First-principles data

interface between PdCoO₂ and Si (111) | r2SCAN with HSE06 band edges (remark: this method failed its lab check) | electron barrier: -0.05 eV | hole barrier: 1.17 eV
P63/mmc WB2(0001) on I-42d CaGeN2(101) | r2SCAN+rVV10 | shortest distance across: 2.03 Å | interface dipole: 2.99 eV
P21/m MoTe2(001) on P63/mmc WS2(0001) | r2SCAN+rVV10 | shortest distance across: 3.58 Å | interface dipole: -0.05 eV
interface between NbS and β-Ga₂O₃ (001) | DFT-r2SCAN | interface energy: -0.91 J/m²
Be_Al, Be_Ga or Be_In at the In₀.₅Al₀.₅P/In₀.₅Ga₀.₅P(001) interface, 1.55×10¹⁴ cm⁻² | DFT-HSE06 | segregation energy (from the interior of In0.5Ga0.5P): 0.03 eV | segregation energy (from the interior of In0.5Al0.5P): -0.18 eV | partition energy (inside In0.5Al0.5P less inside In0.5Ga0.5P): 0.21 eV
Pt (100) on top of SrMoO₄ (001) | r2SCAN+rVV10 with HSE06 band edges (remark: this method failed a lab check: a barrier's change between two metals on one substrate) | electron barrier: 1.39 eV | hole barrier: 3.80 eV
H interstitial at the WSi₂(110)/Si(001) interface, 1.12×10¹⁴ cm⁻² | DFT-HSE06 (remark: an idealized interface; the same calculation in r2SCAN failed its lab check) | energy relative to the main interface site (as an interstitial, in the interior of Si): 2.11 eV | energy relative to the main interface site (as an interstitial, in the interface): 0.00 eV | energy relative to the main interface site (as an interstitial, in the interior of WSi2): 1.63 eV
monoclinic ZrO₂ (110) deposited on TiN (100) | r2SCAN+rVV10 (remark: this method missed its lab check) | static permittivity of the film along the normal: 21.3